Calculated properties

Compound; System; Method; Remark; Harmonic wavenumber [cm-1]
α-cristobalite SiO2(101) with 4.9 single silanols per nm²; "band of the bend of OH bonded to Si (mixed with the Si-O stretch of OH bonded to Si; motion of the slab's own bonds; the lower in wavenumber of 2 such; one mode per cell) at the reacting site before the step In-O-H* + HfCl4 → In-O-HfCl3* + HCl (earlier: InMe3 binds at O-H and loses Me as CH4, then H2O replaces the grafted group's Me with OH, releasing CH4 (twice)), 1.6 nm² cell"; rev-vdW-DF2; such values missed their lab check in r2SCAN+rVV10; 854